First-principles data

GGA-PBEsol run on IrCo5Ni4 (P3m1), at 7.5 GPa finished: cell volume per atom = 11 Å3/atom
rev-vdW-DF2 run on S8 Ta5 (No. 12), at a pressure of 3 GPa finished: calculated band gap = 0.0 eV